First-principles data

Within MS2, Al3As2P (space group No. 119) (remark: doubtful) is found to have an effective mass of electrons of 0.33 m0.

Within GGA-PBE, HfSnGeSiO8 (space group No. 2) is found to have an effective mass of electrons of 0.33 m0.

Within PBE+D3(BJ), a 2D form of 1T-SnSe2 (4 layers) is found to have an effective mass of electrons of 0.32 m0.

Mg4H2O5 (space group No. 164) was studied in r²SCAN+rVV10, where its effective mass of electrons equals 0.42 m0.

Cu3In2AlO6 (space group C2/m) was studied in PBE+U+D3(BJ), where its effective mass of electrons equals 0.43 m0.

Within GGA-PBE, Cd6TeSSe4 (space group No. 8) is found to have an effective mass of electrons of 0.06 m0.

Within r²SCAN+rVV10, a 2D form of ZrPI (space group No. 156) (1 layer) is found to have an effective mass of electrons of 0.60 m0.

Within DFT-LDA, a 2D form of SnPtS4 (space group No. 12) (2 layers) is found to have an effective mass of electrons of 0.48 m0.

MgCdCr4Se8 (space group No. 216) was studied in GGA-PBE (remark: doubtful), where its effective mass of electrons equals 0.48 m0.

Within GGA-PBEsol, Rb2O6IBr (space group No. 160) is found to have an effective mass of electrons of 0.61 m0.

Within GFN1-xTB (tight binding), HfGeSi4N8 (space group No. 6) (remark: doubtful) is found to have an effective mass of electrons of 6.88 m0.

AlInGa4As6 (space group Cm) was studied in r²SCAN, where its effective mass of electrons equals 0.06 m0.